Calculations on rhombohedral HgAl2Se2 in #166 with mBEEF yield a directionally averaged hole effective mass (harmonic mean) of 0.960 m_0.

With r2SCAN, we obtain for rhombohedral Ti3Nb3Ir2 in #155 a phonon-limited basal-plane resistivity at 300 K of 35.13 uOhm cm, a phonon-limited resistivity along the c axis at 300 K of 30.75 uOhm cm, a λep of 0.327 and an electron MFP at 300 K of 4.954 nm.

With GW (G0W0 from r2SCAN), we obtain for trigonal BeCd2Te3 in #156 (biaxially strained by -1.2% in the (0001) plane) a calculated minimum direct band gap of 2.027 eV.

Calculations on beta-cristobalite-type germanium dioxide in #122 ([001] axis strained uniaxially by +1.2%) with PBEsol+D3(BJ) yield a calculated minimum direct band gap of 4.305 eV. As measured, unstrained GeO2 (rutile, P42/mnm) has a band gap of 4.68 eV.